Computed values

Calculations on KBiVO₄ (space group R3̄) with PBE+U yield a net magnetic moment of 0.00 μB/atom.